We ran rev-vdW-DF2 on Rh(100) with subsurface interstitial O (the most weakly bound atom of an adsorbed layer of 10.4 O atoms/nm² (6 per cell), with the others left on the surface, most stable site up to 2.15 Å deep) (remark: this method missed its lab check on pure metals; the layer reconstructs the surface, and other reconstructions may be lower) and found that its energy referenced to oxygen adsorbed on the surface is 0.80 eV.

When O incorporated interstitially just under the mixed Ni–Si termination of NiSi(111) (axes b < a < c, the most weakly bound atom of an adsorbed layer of 5.2 O atoms/nm² (4 per cell), with the others left on the surface, most stable site 2.15 to 4.3 Å deep) is calculated with r²SCAN+rVV10 on rescaled rev-vdW-DF2 geometries (remark: the same calculation in rev-vdW-DF2 missed its lab check on pure metals; the layer reconstructs the surface, and other reconstructions may be lower), the energy referenced to oxygen adsorbed on the surface is 2.75 eV.

When subsurface interstitial O under the Ir(111) surface (the most weakly bound atom of an adsorbed layer of 5.2 O atoms/nm² (3 per cell), with the others left on the surface, most stable site up to 2.15 Å deep) is calculated with RPBE on rescaled rev-vdW-DF2 geometries (remark: the same calculation in rev-vdW-DF2 missed its lab check on pure metals), the energy referenced to oxygen adsorbed on the surface is 2.87 eV.

We ran r²SCAN+rVV10 on rescaled rev-vdW-DF2 geometries on O incorporated interstitially just under the mixed Al–Ni termination of NiAl(110) (the most weakly bound atom of an adsorbed layer of 10.0 O atoms/nm² (7 per cell), with the others left on the surface, most stable site 2.15 to 4.3 Å deep) (remark: the same calculation in rev-vdW-DF2 missed its lab check on pure metals) and found that its energy referenced to oxygen adsorbed on the surface is 1.90 eV.

When O incorporated interstitially just under the mixed Al–Sc termination of Al$_{3}$Sc(111) (the most weakly bound atom of an adsorbed layer of 4.6 O atoms/nm² (4 per cell), with the others left on the surface, most stable site up to 2.15 Å deep) is calculated with rev-vdW-DF2 (remark: this method missed its lab check on pure metals), the energy referenced to oxygen adsorbed on the surface is 0.67 eV.

We ran RPBE on rescaled rev-vdW-DF2 geometries on subsurface interstitial O under the Si-terminated CoSi2(111) surface (the most weakly bound atom of an adsorbed layer of 10.1 O atoms/nm² (5 per cell), with the others left on the surface, most stable site up to 2.58 Å deep) (remark: the same calculation in rev-vdW-DF2 missed its lab check on pure metals; the thin clean slab is slightly more stable with its upper planes slid; the layer reconstructs the surface, and other reconstructions may be lower; metastable, as a structure with a displaced host atom lies over 1 eV lower; reference state: metastable, as a structure with a displaced host atom lies lower) and found that its energy referenced to oxygen adsorbed on the surface is 1.10 eV.

When interstitial O in the subsurface of Si-terminated tetragonal MoSi$_{2}$(112) (the most weakly bound atom of an adsorbed layer of 4.8 O atoms/nm² (4 per cell), with the others left on the surface, most stable site up to 2.15 Å deep) is calculated with RPBE on rescaled rev-vdW-DF2 geometries (remark: the same calculation in rev-vdW-DF2 missed its lab check on pure metals), the energy referenced to oxygen adsorbed on the surface is 2.40 eV.

We ran RPBE on rescaled rev-vdW-DF2 geometries on atomic oxygen incorporated interstitially just below the Al-terminated (110) facet of Al$_{3}$Ta (the most weakly bound atom of an adsorbed layer of 10.0 O atoms/nm² (7 per cell), with the others left on the surface, most stable site up to 2.15 Å deep) (remark: the same calculation in rev-vdW-DF2 missed its lab check on pure metals; metastable, as a structure with another adatom moved lies over 1 eV lower; reference state: metastable, as a structure with one of the layer's atoms under the surface lies lower) and found that its energy referenced to oxygen adsorbed on the surface is 0.17 eV.

When subsurface oxygen occupying an interstitial position in Al-terminated theta-CuAl$_{2}$(001) (the most weakly bound atom of an adsorbed layer of 5.5 O atoms/nm² (4 per cell), with the others left on the surface, most stable site up to 2.15 Å deep) is calculated with RPBE on rescaled rev-vdW-DF2 geometries (remark: the same calculation in rev-vdW-DF2 missed its lab check on pure metals), the energy referenced to oxygen adsorbed on the surface is 1.02 eV.

We ran rev-vdW-DF2 on Cu(111) with subsurface interstitial O (the most weakly bound atom of an adsorbed layer of 5.9 O atoms/nm² (3 per cell), with the others left on the surface, most stable site 2.15 to 4.3 Å deep) (remark: this method missed its lab check on pure metals; metastable, as a structure with another adatom moved lies lower) and found that its energy referenced to oxygen adsorbed on the surface is 1.51 eV.

When O incorporated interstitially just under the mixed Al–Ir termination of IrAl(110) (the most weakly bound atom of an adsorbed layer of 9.8 O atoms/nm² (5 per cell), with the others left on the surface, most stable site 2.15 to 4.3 Å deep) is calculated with BEEF-vdW on rescaled rev-vdW-DF2 geometries (remark: the same calculation in rev-vdW-DF2 missed its lab check on pure metals; a whole plane shifted sideways, so it may depend on the slab's size; metastable, as a structure with a displaced host atom lies lower), the energy referenced to oxygen adsorbed on the surface is 3.52 eV.

When atomic oxygen incorporated interstitially just below the Al-terminated (110) facet of Al$_{3}$Ti (the most weakly bound atom of an adsorbed layer of 5.7 O atoms/nm² (4 per cell), with the others left on the surface, most stable site 2.15 to 4.3 Å deep) is calculated with BEEF-vdW on rescaled rev-vdW-DF2 geometries (remark: the same calculation in rev-vdW-DF2 missed its lab check on pure metals; reference state: metastable, as a structure with another adatom moved lies lower), the energy referenced to oxygen adsorbed on the surface is 1.64 eV.